amorphous Si$_{3}$N$_{4}$ with NH$_{2}$ and NH surface densities of 4.3 and 4.3 nm⁻², respectively, surface Si atom (bonded to 5 N, and to F of the adsorbate; 3.0 Å below the adsorbate-free surface's top heavy atom) beside reacted NF3 (split into N2 (with N from the slab, with no bond to the surface), 2 × F (on Si) and HF (with H from the slab, with no bond to the surface)), coverage 0.86 per nm² by r2SCAN on r2SCAN+rVV10 geometries (remark: one small patch, and a learned potential made the glass; the surface is metastable, as it has a lower form; other products may be lower) => Bader charge on Si in the ground state 3.14 e, final-state Bader charge of Si, including the core-hole charge 3.02 e
dried amorphous SiO2, with strained, exposed Si and 1.4 free OH per nm², surface Si atom (bonded to 4 O, and to Cl of the adsorbate; 1.5 Å below the adsorbate-free surface's top heavy atom) beside intact adsorbed AlMe2Cl, coverage 0.69 per nm² by r2SCAN on r2SCAN+rVV10 geometries (remark: one small patch, and a learned potential made the glass; the surface is metastable, as it has a lower form; at best metastable, as a reacted form is lower) => Bader charge on Si in the ground state 3.17 e, final-state Bader charge of Si, including the core-hole charge 3.11 e
Si(100)-2×1 surface saturated with H–Si–Si–OH dimers, all oriented the same way within a row, surface Si atom (bonded to O and 2 Si, and to O of the adsorbate; 1.5 Å below the adsorbate-free surface's top heavy atom) beside reacted MoO2Cl2 (inserted into a surface Si-Si bond), coverage 0.85 per nm² by r2SCAN on r2SCAN+rVV10 geometries (remark: other products may be lower) => Bader charge on Si in the ground state 1.54 e, final-state Bader charge of Si, including the core-hole charge 0.86 e
4H-SiC (P63mc), interstitial C next to interstitial H, 4H polytype, charge +1, on the C site with 4 Si at 1.88 to 1.90 Å, atom: Si with 4 C at 1.83 to 1.87 Å, 1.9 Å from the defect by DFT (r2SCAN) => ground-state Bader charge of Si 2.74 e, Bader charge difference Δq of Si (defective minus pristine crystal) 0.00 e
clean CoSi$_{2}$(111) with the surface stacking sequence Si/Co/Si, surface Si atom (bonded to 2 Co and Si, and to C of the adsorbate; 0.1 Å above the adsorbate-free surface's top heavy atom) beside reacted CF (split into C (on Si) and F (on Si)), coverage 0.91 per nm² by r2SCAN on r2SCAN+rVV10 geometries (remark: other products may be lower) => Bader charge on Si in the ground state 0.85 e, final-state Bader charge of Si, including the core-hole charge 0.12 e